Calculated properties

With r²SCAN+rVV10, we obtain for zinc blende Al0.75Sc0.25N with Mg on 2.08% of the cation sites and Hf on 2.08% of the cation sites (stress-free, one quasi-random Al34Sc12HfMgN48 cell) an ECN of Al of 4.0, a mean Al bond length of 1.908 Å, an ECN of Sc of 4.0, a mean Sc bond length of 2.067 Å, an ECN of Mg of 4.0 and a mean Mg bond length of 2.052 Å.
With r²SCAN+rVV10, we obtain for Al,F-codoped monoclinic Hf₀.₅Zr₀.₅O₂ (P21/c) with Al on 6.25% of cation sites and F on 3.12% of anion sites (stress-free, one quasi-random Hf15Zr15Al2O62F2 cell) an ECN of Al of 5.4, a mean Al bond length of 1.932 Å, an ECN of Hf of 6.6, a mean Hf bond length of 2.122 Å, an ECN of Zr of 6.6 and a mean Zr bond length of 2.131 Å.
Calculations on AlN:Mg,Ti (8.33 and 8.33 cat%, respectively), layered hexagonal structure with the layers fixed flat (clamped to the wurtzite phase's (0001) plane at -1% biaxial strain, one quasi-random Al40Mg4Ti4N48 cell) with r²SCAN+rVV10 yield an ECN of Al of 3.4, a mean Al bond length of 1.811 Å, an ECN of Mg of 3.8, a mean Mg bond length of 1.940 Å, an ECN of Ti of 3.9 and a mean Ti bond length of 1.879 Å.
Calculations on antipolar Pbca ZrO₂ co-doped with 6.25% Al on the cation sublattice and 3.12% Cl on the anion sublattice (stress-free, one quasi-random Zr30Al2O62Cl2 cell) with r²SCAN+rVV10 yield an ECN of Al of 4.2, a mean Al bond length of 1.855 Å, an ECN of Zr of 6.6, a mean Zr bond length of 2.148 Å, an ECN of O of 3.3 and a mean O bond length of 2.122 Å.
Calculations on polar orthorhombic (Pca21) Hf0.5Zr0.5O2 with Al on 12.5% of the cation sites and compensating vacancies on 3.12% of the O sites (clamped to the polar phase's (001) plane at 0% biaxial strain, in its own lowest orientation, one quasi-random Hf14Zr14Al4O62 cell) with r²SCAN+rVV10 (remark: the best-oriented polar phase is strongly distorted) yield an ECN of Al of 5.1, a mean Al bond length of 1.903 Å, an ECN of Hf of 6.3, a mean Hf bond length of 2.112 Å, an ECN of Zr of 6.4 and a mean Zr bond length of 2.132 Å.
With r²SCAN+rVV10, we obtain for (Be, Si)-codoped AlN in the rocksalt structure (4.17% and 4.17% of cation sites, respectively) (stress-free, one quasi-random Al44Be2Si2N48 cell) an ECN of Al of 6.0, a mean Al bond length of 2.012 Å, an ECN of Si of 5.9, a mean Si bond length of 1.931 Å, an ECN of Be of 3.9 and a mean Be bond length of 1.852 Å.
With r²SCAN+rVV10, we obtain for layered hexagonal Al₀.₇₅Sc₀.₂₅N, held flat, with Hf substituted on 6.25% of cation sites and 2.08% of cation sites left vacant for charge compensation (clamped to the wurtzite phase's (0001) plane at 0% biaxial strain, one quasi-random Al32Sc12Hf3N48 cell) an ECN of Al of 3.6, a mean Al bond length of 1.865 Å, an ECN of Sc of 4.4, a mean Sc bond length of 2.052 Å, an ECN of Hf of 4.5 and a mean Hf bond length of 2.038 Å.
With r²SCAN+rVV10, we obtain for rock salt AlN with Ga on 12.5% of the cation sites and Lu on 12.5% of the cation sites (stress-free, one quasi-random Al36Ga6Lu6N48 cell) an ECN of Al of 5.8, a mean Al bond length of 2.050 Å, an ECN of Lu of 5.9, a mean Lu bond length of 2.214 Å, an ECN of Ga of 5.8 and a mean Ga bond length of 2.096 Å.
With r²SCAN+rVV10, we obtain for zinc-blende Al₀.₇₅Sc₀.₂₅N co-doped with 2.08% Hf on the cation sublattice and 2.08% C on the anion sublattice (stress-free, one quasi-random Al35Sc12HfCN47 cell) an ECN of Al of 4.0, a mean Al bond length of 1.912 Å, an ECN of Sc of 4.0, a mean Sc bond length of 2.067 Å, an ECN of Hf of 4.0 and a mean Hf bond length of 2.044 Å.
With r²SCAN+rVV10, we obtain for zinc-blende Al₀.₇₅Sc₀.₂₅N co-doped with 2.08% Ca on the cation sublattice and 2.08% O on the anion sublattice (stress-free, one quasi-random Al35Sc12CaN47O cell) an ECN of Al of 4.0, a mean Al bond length of 1.907 Å, an ECN of Sc of 4.0, a mean Sc bond length of 2.065 Å, an ECN of Ca of 4.0 and a mean Ca bond length of 2.214 Å.
Calculations on antipolar Pbca-ZrO₂ with 12.5% of the host cations replaced by aluminum and 3.12% of the oxygen sites left vacant to compensate (clamped to the polar phase's (111) plane at 0% biaxial strain, in its own lowest orientation, one quasi-random Zr28Al4O62 cell) with r²SCAN+rVV10 yield an ECN of Al of 5.0, a mean Al bond length of 1.897 Å, an ECN of Zr of 6.6, a mean Zr bond length of 2.140 Å, an ECN of O of 3.2 and a mean O bond length of 2.101 Å.
Calculations on rock salt AlN with Sr on 8.33% of the cation sites and Sn on 8.33% of the cation sites (stress-free, one quasi-random Al40Sr4Sn4N48 cell) with r²SCAN+rVV10 yield an ECN of Al of 5.3, a mean Al bond length of 2.036 Å, an ECN of Sn of 5.7, a mean Sn bond length of 2.151 Å, an ECN of Sr of 5.9 and a mean Sr bond length of 2.363 Å.